DFT results

Task: estimate the r²SCAN result for rock-salt zirconium carbide.
Answer: D(E) averaged from about 0.4 eV below to about 0.4 eV above E_F 0.135 states/eV per atom

Q: What does GGA-PBE give for ordered Sr0.5Ca2.5NbO4 [I4/mmm, tetragonal] (remark: doubtful)?
A: The D(E) averaged from about 0.4 eV below to about 0.4 eV above E_F is 0.399 states/eV per atom.

Task: estimate the GGA-PBE result for NbHfCN [R3m, rhombohedral].
Answer: D(E) averaged from about 0.4 eV below to about 0.4 eV above E_F 0.332 states/eV per atom

Q: What does RPBE give for N-site F (FN) in cubic zirconium nitride (sublattice concentration 1/16)?
A: The D(E) averaged from about 0.4 eV below to about 0.4 eV above E_F is 0.326 states/eV per atom.

Q: What does GGA-PBEsol give for Al3Ga3N3As2P [P31m, trigonal]?
A: The D(E) averaged from about 0.4 eV below to about 0.4 eV above E_F is 0.118 states/eV per atom.

Task: estimate the GGA-PBEsol result for Rh3Hf3Si2Ge [P3, trigonal].
Answer: D(E) averaged from about 0.4 eV below to about 0.4 eV above E_F 0.570 states/eV per atom

Q: What does GGA-PBEsol give for Pb substituting for Na in NaCu2 [Fd-3m] (1 in 8)?
A: The D(E) averaged from about 0.4 eV below to about 0.4 eV above E_F is 0.319 states/eV per atom.

Q: What does WC give for Ga4P3N [P-43m, cubic] (remark: doubtful)?
A: The D(E) averaged from about 0.4 eV below to about 0.4 eV above E_F is 0.042 states/eV per atom.

Task: estimate the revPBE result for Fe-site Cu (CuFe) (8-fold site) in NiCo2Fe3 [P4/mmm, tetragonal] (8.33% Cu-doped, under -3% (001) epitaxial strain).
Answer: D(E) averaged from about 0.4 eV below to about 0.4 eV above E_F 0.917 states/eV per atom, spin polarization P close to the Fermi level -63.75 %, net μ_spin per cell 46.92 μ_B and largest local spin magnetic moment μ_spin 2.814 μ_B

Q: What does GGA-PBE give for AlB2-type vanadium diboride [P6/mmm, hexagonal]?
A: The D(E) averaged from about 0.4 eV below to about 0.4 eV above E_F is 0.408 states/eV per atom.

Q: What does WC give for A15 AuTi3?
A: The D(E) averaged from about 0.4 eV below to about 0.4 eV above E_F is 1.115 states/eV per atom.

Q: What does optB88-vdW give for O-site F (FO) (6-fold site) in Ti2NaO3 [P-3m1, trigonal] (doped with 16.7% fluorine)?
A: The D(E) averaged from about 0.4 eV below to about 0.4 eV above E_F is 0.614 states/eV per atom.

Q: What does GGA-PBEsol give for PtIr3 [Pmmn, orthorhombic]?
A: The D(E) averaged from about 0.4 eV below to about 0.4 eV above E_F is 1.073 states/eV per atom.

Q: What does SCAN give for Ge-site Cu (CuGe) in MoGeSi [I4mm, tetragonal] (doped with 20% copper)?
A: The D(E) averaged from about 0.4 eV below to about 0.4 eV above E_F is 0.414 states/eV per atom.

Q: What does GGA-PBEsol give for A15 V3Ge [Pm-3n] (remark: doubtful)?
A: The D(E) averaged from about 0.4 eV below to about 0.4 eV above E_F is 1.144 states/eV per atom.

Task: estimate the r²SCAN result for Si-site Ga (GaSi) (site 5 of 7) in Sn2Ge3Si7 [P3m1, trigonal] (sublattice concentration 1/21).
Answer: D(E) averaged from about 0.4 eV below to about 0.4 eV above E_F 0.076 states/eV per atom